{"compound": "Sn₂VSrSi₂", "space_group": "Amm2, No. 38", "method": "PBEsol", "density of states N(E) averaged over approximately EF ± 0.2 eV [states/eV per atom]": 0.644, "spin polarization near the Fermi level [%]": 41.83, "highest spin moment of any atom [Bohr magnetons]": 2.218}
{"compound": "InGa2P2Bi", "space_group": "P3m1", "method": "LDA", "density of states N(E) averaged over approximately EF ± 0.2 eV [states/eV per atom]": 0.074}
{"compound": "GaPb", "space_group": "I4̄m2, No. 119", "method": "r2SCAN", "density of states N(E) averaged over approximately EF ± 0.2 eV [states/eV per atom]": 0.552, "average vF [10⁵ m/s]": 10.59}
{"compound": "NaBaP₆", "space_group": "Cm, No. 8", "system": "applied [001]–[010] shear of +1.12%", "method": "r2SCAN", "density of states N(E) averaged over approximately EF ± 0.2 eV [states/eV per atom]": 0.180, "E(ε) − E(0) [meV per atom]": 0.113, "shear stress [GPa]": 0.125}
{"compound": "RbRu2Ge2", "space_group": "Fddd", "system": "+2% biaxial strain in the (100) plane, other dimensions held", "method": "PBE", "remark": "doubtful", "density of states N(E) averaged over approximately EF ± 0.2 eV [states/eV per atom]": 0.543}
{"compound": "PdTiZr₂Si₄", "space_group": "Pm, No. 6", "system": "(010)-plane biaxial strain: +1.2%", "method": "PBEsol", "density of states N(E) averaged over approximately EF ± 0.2 eV [states/eV per atom]": 0.625, "E(ε) − E(0) [meV per atom]": 2.496, "average in-plane stress (tensile positive) [GPa]": 2.248}
{"compound": "CoTi", "space_group": "R3̄m, No. 166", "method": "WC", "density of states N(E) averaged over approximately EF ± 0.2 eV [states/eV per atom]": 1.061, "average vF [10⁵ m/s]": 3.614}
{"compound": "Sn₂TaS₆", "space_group": "P3̄m1, No. 164", "system": "in the unit cell of TaSn₂Se₆", "method": "LDA", "density of states N(E) averaged over approximately EF ± 0.2 eV [states/eV per atom]": 0.309}